Calculated properties

Zr5Sn3Ge (space group P63/mcm) was studied in DFT-r2SCAN, where its density of states at the Fermi energy including spin-orbit interaction equals 0.50 per eV per atom.
Within DFT-r2SCAN, YAgAu4 (space group F-43m) is found to have a density of states at the Fermi energy including spin-orbit interaction of 0.46 per eV per atom.
Ta6RhPt5 (space group Immm) was studied in DFT-r2SCAN, where its density of states at the Fermi energy including spin-orbit interaction equals 0.50 per eV per atom and its E_coh (SOC) equals 7.01 eV atom⁻¹.
Within DFT-r2SCAN, Y2Pt6Sn (space group C2/m) is found to have a density of states at the Fermi energy including spin-orbit interaction of 0.40 per eV per atom.
Within DFT-r2SCAN, Pd5Sn (space group Cmme) is found to have a density of states at the Fermi energy including spin-orbit interaction of 0.47 per eV per atom.
Within DFT-r2SCAN, Zr7Ir2Te2 (space group Imm2) is found to have a density of states at the Fermi energy including spin-orbit interaction of 0.89 per eV per atom.
Ba4Os6O18Cl (space group I23) was studied in DFT-r2SCAN, where its density of states at the Fermi energy including spin-orbit interaction equals 0.17 per eV per atom.
LaNiPt2Al4 (space group R-3m) was studied in DFT-r2SCAN, where its density of states at the Fermi energy including spin-orbit interaction equals 0.56 per eV per atom and its E_coh (SOC) equals 5.03 eV atom⁻¹.
Within DFT-r2SCAN, Ta5GaGe2 (space group I4/mcm) is found to have a density of states at the Fermi energy including spin-orbit interaction of 0.11 per eV per atom.
NiCuAuIn (space group F-43m) was studied in DFT-r2SCAN, where its density of states at the Fermi energy including spin-orbit interaction equals 0.39 per eV per atom.
Ti2MnPt2CuAl2 (space group P-4m2) was studied in DFT-r2SCAN, where its density of states at the Fermi energy including spin-orbit interaction equals 0.50 per eV per atom and its E_coh (SOC) equals 4.98 eV atom⁻¹.
AgTa2S4 (space group P3m1) was studied in r²SCAN+rVV10, where its density of states at the Fermi energy including spin-orbit interaction equals 0.35 per eV per atom.
Zr5Ga2Bi (space group I4/mcm) was studied in DFT-r2SCAN, where its density of states at the Fermi energy including spin-orbit interaction equals 0.91 per eV per atom.
Within DFT-r2SCAN, Ba2Ag4InSn3 (space group P-4m2) is found to have a density of states at the Fermi energy including spin-orbit interaction of 0.46 per eV per atom.
Within r²SCAN+rVV10, Ca2Pt2Bi3 (space group C2/m) is found to have a density of states at the Fermi energy including spin-orbit interaction of 0.52 per eV per atom.
Within DFT-r2SCAN, Ti6InSb (space group Amm2) is found to have a density of states at the Fermi energy including spin-orbit interaction of 0.59 per eV per atom.